Tm3Ir2Si3 (space group Cmcm) was studied in DFT (r2SCAN), where its bulk modulus equals 128 GPa. monoclinic Ba7 O19 Ti6 (space group C2/m, #12) was studied in DFT (r2SCAN), where its bulk modulus equals 107 GPa. tetragonal Ge1 Se3 Y4 (space group I4/mmm, #139) was studied in DFT (r2SCAN), where its bulk modulus equals 79 GPa. Within DFT (r2SCAN), monoclinic Bi2 Co1 Ni2 S2 (space group C2/m, #12) is found to have a bulk modulus of 65 GPa.